Computed values

At the r2SCAN+rVV10 on rescaled rev-vdW-DF2 geometries level, Ru(10$\bar{1}$0) with one Ru atom 3.0 Å below the surface replaced by Ir (remark: the same calculation in rev-vdW-DF2 missed its lab check on pure metals) shows a substitution energy (Ir taken from solid Ir, Ru returned to solid Ru) of -0.13 eV and a segregation energy (from the like site 4.6 Å deep, negative if this site is favored) of 0.12 eV. At the rev-vdW-DF2 level, the reaction HCOOH* → COOH* + H* on Ir(111) precovered with 7.8 CO per nm² (1.03 nm² cell) (remark: this method missed its lab check on clean surfaces' barriers; the layer rearranges into a higher form than its reference, and a lower one may exist; the saddle is mainly another motion than the bond's breaking) shows an activation barrier from the adsorbed reactant of 0.75 eV, a reverse activation barrier from the separately adsorbed products of 1.06 eV and an energy of the transition state less that on the clean surface, both relative to the gas of 0.33 eV. According to DFT (r2SCAN), (Mg, Hf)-codoped w-AlN with Mg on 16.7% and Hf on 16.7% of cation sites ((0001) epitaxial film, 0% biaxial strain, alloy modeled by one Al$_{32}$Mg$_{8}$Hf$_{8}$N$_{48}$ SQS, polarization reversal of 48 formula units along the lowest path found without constraints) (remark: not checked against measurements) has a switching barrier of 62.0 meV per formula unit. At the ωB97M-V//r2SCAN+rVV10 level, the reaction SiH4(g) + Cl* → SiH3* + HCl(g) (exchange with a surface group; the two bonds swap partners) at a surface Ge atom on Cl-covered Ge(110) (1.36 nm² cell) (remark: not checked against measurements; includes the strain of a crowded layer) shows an adsorption energy before reaction (negative if bound) of -0.20 eV and a reaction energy (from the separated reactants to the separated products) of 0.02 eV. At the LAK on r2SCAN geometries level, an O atom (bonded to 2 In and 1 Ga; 3.58 Å from the defect) at an O vacancy (charge 0; the missing O was bonded to 3 In and 1 Ga; nearest metals In at 2.0 Å, In at 2.1 Å, In at 2.1 Å, Ga at 2.3 Å and Ga at 4.0 Å) in amorphous In-Ga-O with In:Ga = 2:1 (remark: such values missed their lab check; a learned potential made the glass; it may ionize in a larger cell) shows a quadrupole coupling C_Q of ¹⁷O of 4.42 MHz. According to ωB97M-V/SMD//B3LYP-D4 with 12 explicit outer waters, [GeF$_{2}$(OH)]⁻ in aqueous solution (TPY-3 geometry, singlet spin state) has a total intrinsic atomic orbital charge on the outer waters of -0.21 e. At the r2SCAN+rVV10 level, one He atom in Si$_{44}$O$_{66}$ model of amorphous SiOₓ with x = 1.5 (remark: not checked against measurements; the glass is a bond-switching model) shows a solution energy at the lowest site (from the free gas, negative if bound, median over 5 cells) of -0.05 eV and a solution energy at the lowest site with zero-point energy (from the free gas, negative if bound, median over 5 cells) of -0.03 eV. According to rev-vdW-DF2, CH2OH adsorbed on Mo(321) precovered with 3.6 N(CH3)2 per nm² (1.11 nm² cell) has a shortest bond from adsorbate C to surface Mo of 2.28 Å, a shortest bond from adsorbate O to surface Mo of 2.25 Å, a C-H bond length within the adsorbate of 1.10 Å, a C-O bond length within the adsorbate of 1.46 Å and a O-H bond length within the adsorbate of 1.00 Å.